First-principles data

Task: estimate the PBEsol result for a (110)-oriented surface of LiAsSe₂ in C2/m, no. 12 (16.3 Å thick).
Answer: ionization energy 5.03 eV

Q: What does r2SCAN+D3(BJ) give for a sheet of TlGaSeTe in R3m (4 layers) (remark: doubtful)?
A: The WF is 5.04 eV.